Simulation summary

| Formula | Symmetry | Case | Method | Remark | ⁶⁹Ga isotropic hyperfine coupling [MHz] | Axial hyperfine coupling constant b of ⁶⁹Ga (with A∥ = a + 2b) [MHz] |
|---|---|---|---|---|---|---|
| diamond cubic Si | Fd-3m | Fe-Ga pair (Fe_{i}–Ga_{Si}), charge 0, spin 3/2, about C3v symmetry, nucleus: Ga with 4 Si at 2.33 to 2.44 Å and 1 Fe at 2.49 Å, part of the defect, 2.49 Å from the atom with the most spin | DD-PBE0 on HSE06 geometries | the isotropic part lacks core polarization | -14.5 | -4.06 |
| hexagonal GaN | - | Ga on the N site (Ga_{N}), charge -1, spin 1/2, about Cs symmetry, nucleus: Ga with 3 N at 1.97 to 1.98 Å and 1 Ga at 2.20 Å, 2.2 Å from the atom with the most spin | r²SCAN on HSE06 geometries | the isotropic part lacks core polarization; in a test radical the isotropic part was over 25% off the all-electron value | -35.1 | 4.78 |
| InGaZnO4 | P2/m | F-F pair (F_{i}–F_{O}), Ga and Zn ordered in rows, charge +1, spin 1/2, on the O site with 2 Ga and 2 Zn at a mean 1.99 Å, about C1 symmetry, nucleus: Ga with 4 O at 1.81 to 1.86 Å, 1.81 Å from the atom with the most spin | HSE | the isotropic part lacks core polarization | -63.5 | -0.93 |
| zinc blende GaAs | - | H-vacancy pair (H_{i}–v_{As}), charge -1, spin 1/2, about C1 symmetry, nucleus: Ga with 4 As at 2.45 to 2.46 Å, 4.14 Å from the atom with the most spin | PBEsol on HSE06 geometries | this charge is never the stable one; the isotropic part lacks core polarization | 108 | 6.08 |
| zinc-blende GaP | F-43m | vacancy of Ga, charge -1, spin 1, about C3v symmetry, nucleus: Ga with 4 P at 2.33 to 2.39 Å, 4.44 Å from the atom with the most spin, mean of 3 alike | PBEsol on HSE06 geometries | rough, as it's sensitive to the k-mesh; the isotropic part lacks core polarization | 5.42 | 1.19 |
| β-Ga2O3 | C2/m | O-O pair (O_{i}–O_{i}), charge +1, spin 1/2, about C1 symmetry, nucleus: Ga with 6 O at 1.92 to 2.08 Å, 2.94 Å from the atom with the most spin | DD-PBE0 on HSE06 geometries | this charge is never the stable one; the isotropic part lacks core polarization | -17.9 | 0.10 |